DFT results

[r2SCAN+rVV10] pristine W(110), bis(tert-butylimido)bis(dimethylamido)molybdenum adsorbed on a full inhibitor layer of butylphosphonic acid (bound by BuPO3H2 → PC4H10O3* + ½ H2; 5.4 per nm²), less one molecule per cell,, 1.48 nm² cell (remark: the reference layer relaxed to a lower form): closest-contact distance r_min from adsorbate H to inhibitor H = 2.19 angstrom, vertical distance of the precursor's Mo above the undisturbed layer's highest heavy atom = 3.6 angstrom, Bader net charge of the adsorbate = 0.02 e
[LAK on r2SCAN geometries] amorphous InGaZnO_x (In/Ga/Zn molar ratio 1/2/1), O atom (of a hydroxyl; neighbours Zn at 2.02 Å (which has 5 O), Zn at 2.19 Å (4 O), In at 2.21 Å (5 O); H at 0.978 Å; 0.98 Å from the defect) at interstitial H (charge +1; as a hydroxyl; nearest metals Zn at 2.3 Å, Ga at 2.5 Å, In at 2.7 Å, Zn at 2.8 Å and Ga at 3.0 Å) (remark: such values missed their lab check; a learned potential made the glass; includes a lasting rearrangement of the glass): NQCC C_Q for ¹⁷O = -5.71 MHz, electric field gradient asymmetry parameter = 0.66
[r²SCAN] amorphous InGaZnO_x (In/Ga/Zn molar ratio 2/1/1), Ga atom (bonded to 4 O; 3.50 Å from the defect) at an O vacancy holding one H (charge +1; as H on metal; the missing O was bonded to 2 In and 1 Ga; nearest metals In at 2.1 Å, In at 2.4 Å, Zn at 2.6 Å, Ga at 2.7 Å and Zn at 3.1 Å) (remark: such values missed their lab check; a learned potential made the glass): ⁷¹Ga quadrupolar coupling constant C_Q = -20.1 MHz, electric field gradient asymmetry parameter = 0.57
[r2SCAN+rVV10//rev-vdW-DF2] the reaction C2H5* → C2H4* + H* on Al/Ir-terminated IrAl(110) (remark: not checked against measurements): ΔE of reaction with adsorbates at infinite separation = -0.80 eV
[r2SCAN + Boltzmann transport] L12 MgAg3 in Pm-3m (remark: this method missed its lab check): electron mean free path λ at 295 K, from the ρλ product and the phonon-limited resistivity = 28.6 nm, electronic mean free path at 295 K, weighted by contribution to the current = 29.4 nm
[r2SCAN with HSE06 band edges] periclase (magnesium oxide), As(O) (remark: the host's gap may be too narrow; this method missed its lab check): (+/0) thermodynamic transition level above the valence band edge = 2.58 eV, donor ionization energy (+/0) = 3.96 eV, acceptor ionization energy (0/-) = 3.52 eV, (0/-) thermodynamic transition level below the conduction band edge = 3.02 eV
[rev-vdW-DF2] As occupying a single Si vacancy 1.4 Å below the MnP-type RhSi(011) surface with Si termination, axes b < a < c (remark: this method missed its lab check on pure metals): As-on-Si defect formation energy E_f (chemical potentials: gas-phase AsH3 − 3/2 H2 for As, elemental solid for Si) = -0.26 eV, impurity segregation energy, E(this site) − E(same site type 4.2 Å deep) = -0.17 eV
[GGA-PBEsol] amorphous SiO2 with 4.1 OH per nm², band of the O-H stretch of hydrogen-bonded OH bonded to Si (the 2nd highest in wavenumber of 3 such; one mode per cell) at the reacting site before the step O-H* + SiMe3Cl → O-SiMe3* + HCl, 1.5 nm² cell (remark: not checked against measurements; one small patch, and a learned potential made the glass): IR intensity per cell from the dynamic dipole normal to the surface = 1.3 km/mol
[r2SCAN+rVV10] cluster of 5 Ta atoms on graphene, lowest form found, unreacted with the surface (remark: this method missed its lab check): per-atom dissociation energy of the supported cluster into isolated adatoms = 3.33 eV, adatom detachment energy (one atom, final state an isolated adatom) = 4.78 eV, E_f/atom, referenced to the bulk metal = 3.22 eV, binding energy per atom relative to free atoms (positive = bound) = 5.09 eV, fragmentation energy into adsorbed clusters of 3 and 2 atoms = 6.22 eV
[GGA-PBEsol] wurtzite-type GaN with neodymium substituted on 16.7% of the cation sites, stress-free, one quasi-random Ga40Nd8N48 cell (remark: the same calculation in r2SCAN+rVV10 missed its lab check): εxx^∞ (x ⊥ c) = 6.65, optical dielectric constant along the c-axis = 6.74
[ωB97M-V/C-PCM//B3LYP-D4] the aqueous reaction H3PO4 + Ga(OH)2(NHGa(OH)2(H2O))(H2O) → P(O)(OH)2(OGa(OH)2(H2O)) + Ga(OH)2(NH2)(H2O), undissociated molecules at 1 mol/L in pure water, no explicit solvent (remark: checked against only a few measurements): Gibbs free energy of reaction at 25 °C = -45.3 kJ/mol
[r²SCAN] monoclinic HfO2 in P21/c, Na on Hf's site, net spin 3 μB at charge +2 and 2 μB at charge +1 (remark: the spin is unsure; the same atoms are lower as another defect; one charge would lose its carrier to a band; the host also self-traps holes; from an extrapolated curve; such barriers missed their lab check, and real ones can be far lower): classical thermal barrier for hole capture from the 1D configuration-coordinate model, starting charge state +1 = 0.32 eV, Marcus barrier height for hole trapping at the defect with charge +1 = 0.32 eV
[ωB97M-V//ωB97X-D3(BJ)] gas-phase Cl-loss channel [TaCl4(NH2)]⁺ → [TaCl3(NH2)]⁺ + Cl (remark: not checked against measurements): energy of dissociation at 0 K = 1.11 eV
[LAK on r2SCAN geometries] amorphous phase of InGaZnO4 (270 K/ps quench), Zn atom (bonded to 4 O at 2.00 to 2.01 Å), defect-free, quenched sample 3 (remark: such values missed their lab check; a learned potential made the glass): QCC C_Q for Zn-67 = 16.5 MHz
[harmonic transition-state theory on RPBE//rev-vdW-DF2] surface reaction COOH(ads) → CO2(ads) + H(ads) on C49-TiSi2(021) with Si termination (lattice parameters a < c < b): log10 of the forward rate constant in s⁻¹ at 200 °C = 4.1, log10 of the forward rate constant in s⁻¹ at 300 °C = 5.6, log10 of the forward rate constant in s⁻¹ at 400 °C = 6.6, common logarithm of the rate constant of the back reaction in s⁻¹ per site, at 300 °C and unit coverages = 3.3
[ωB97M-V//ωB97X-D3(BJ)] bond scission in a free InBr3(CO) molecule to form InBr3 and CO (remark: not checked against measurements): bond dissociation energy (BDE) at 0 K = 0.29 eV